DFT results

| Crystal | System | Theory | Remark | Reaction energy without zero-point or thermal corrections [eV] | Gibbs free energy of reaction at 200 °C and 1 bar partial pressure of each gas [eV] | Gibbs free energy of reaction at 300 °C and 1 bar partial pressure of each gas [eV] | Gibbs free energy of reaction at 400 °C and 1 bar partial pressure of each gas [eV] |
|---|---|---|---|---|---|---|---|
| reaction of W(CO)6 gas with 6 HCOOH gas to form solid tungsten, 6 CO2(g), 6 CO(g) and 6 H2(g) | - | rev-vdW-DF2 | this method missed its lab check, putting depositions too far uphill | 5.06 | -2.99 | -4.36 | -5.73 |
| reaction Ni(acac)2(g) + 3/2 HCHO(g) → Ni(s) + 3 C2H2(g) + 11/2 CO(g) + 11/2 H2(g) | acac: acetylacetonate | rev-vdW-DF2 | this method missed its lab check, putting depositions too far uphill | 13.99 | 4.37 | 2.71 | 1.05 |